diamond cubic Si (Fd-3m), Ga on Si's site next to interstitial Fe, charge 0, spin 3/2, about C3v symmetry, nucleus: Si with 4 Si at 2.34 to 2.36 Å, 4.79 Å from the atom with the most spin, mean of 3 alike / PBEsol on HSE06 geometries (remark: the isotropic part lacks core polarization) / A$_{iso}$(²⁹Si) 2.35 MHz / anisotropic ²⁹Si hyperfine constant b (A∥ = a + 2b) -0.65 MHz
β-Si3N4 (P63/m), Si on N's site next to a vacancy of N, charge +1, spin 1/2, on the N site with 3 Si at a mean 1.73 Å and the N site with 3 Si at a mean 1.74 Å, about C1 symmetry, nucleus: Si with 4 N at 1.72 to 1.73 Å, 2.9 Å from the atom with the most spin / HSE (remark: the isotropic part lacks core polarization) / A$_{iso}$(²⁹Si) -24.7 MHz / anisotropic ²⁹Si hyperfine constant b (A∥ = a + 2b) -2.14 MHz
4H-SiC (P6$_{3}$mc, hexagonal), Si self-interstitial ($\mathrm{Si_{i}}$), 4H polytype, charge -1, spin 1/2, about C1 symmetry, nucleus: Si with 4 C at 1.82 to 1.91 Å and 1 Si at 2.48 Å, 2.48 Å from the atom with the most spin / PBEsol on HSE06 geometries (remark: this charge is never the stable one; the isotropic part lacks core polarization) / A$_{iso}$(²⁹Si) -17.7 MHz / anisotropic ²⁹Si hyperfine constant b (A∥ = a + 2b) -0.67 MHz
α-quartz SiO$_{2}$ (P3$_{2}$21, trigonal), substitutional C impurity at the Si site ($\mathrm{C_{Si}}$), charge -1, spin 1/2, about C1 symmetry, nucleus: Si with 4 O at 1.60 to 1.63 Å, 2.9 Å from the atom with the most spin / r2SCAN on HSE06 geometries (remark: this charge is never the stable one; the isotropic part lacks core polarization) / A$_{iso}$(²⁹Si) -65.6 MHz / anisotropic ²⁹Si hyperfine constant b (A∥ = a + 2b) -4.16 MHz